First-principles data

Crystal, Symmetry, Case, Theory, Remark, Result
Ba4ZnTiTa2O12, P4/mmm, -, r²SCAN, has imaginary modes; without LO-TO splitting, top optical phonon 805 cm-1
Ba3Si6O12N2, P-3, -, r²SCAN, -, mean phonon frequency (Ba) 91 cm-1; mean phonon frequency (Si) 580 cm-1; mean phonon frequency (O) 490 cm-1; mean phonon frequency (N) 702 cm-1
Ag2CaO4, I41/a, at T = 600 K, r²SCAN, -, lattice thermal conductivity within one 100 nm grain (a) 3.8 W/(m K); lattice thermal conductivity within one 100 nm grain (b) 3.8 W/(m K); lattice thermal conductivity within one 100 nm grain (c) 4.6 W/(m K)
NaCl-type CdS, -, -, r²SCAN+SOC, "The undoped crystal's own electrons and holes change the coefficient by 10 μV/K or more up to 10¹⁸ per cm³ at 600 K and up to 10¹⁹ at 900 K, and the second set's often at heavier doping and lower temperature too. Those values, of which some even have their sign reversed, hang on the gap, and on giving electrons and holes the same relaxation time. r2SCAN usually makes a gap too narrow. HSE06 gives these bands a gap of 1.23 eV", undoped carriers of each sign (600 K) 1.5e+17 per cm³; undoped carriers of each sign (900 K) 2.8e+18 per cm³
rock-salt SrO, Fm-3m, -, r²SCAN, -, vibrational free energy (50 K) 41 meV/atom; vibrational free energy (100 K) 39 meV/atom; vibrational free energy (200 K) 25 meV/atom; vibrational free energy (298 K) 2 meV/atom; vibrational free energy (600 K) -112 meV/atom; vibrational free energy (1000 K) -321 meV/atom
ZnCu2SiSe2S2, Fmm2, -, r²SCAN+SOC, -, undoped Seebeck coefficient (900 K) -442 μV/K
CsNaTiO3, Cmcm, at 600 K, r²SCAN, -, lattice thermal conductivity (a) 2.0 W/(m K); lattice thermal conductivity (b) 1.2 W/(m K); lattice thermal conductivity (c) 4.1 W/(m K)
defect chalcopyrite CdGa2Te4, I-4, holes, HSE06+SOC, -, Seebeck coefficient at 300 K (doping 1e+18 per cm³) 388 μV/K; Seebeck coefficient at 300 K (doping 1e+19 per cm³) 218 μV/K; Seebeck coefficient at 300 K (doping 1e+20 per cm³) 113 μV/K; Seebeck coefficient at 300 K (doping 1e+21 per cm³) 37 μV/K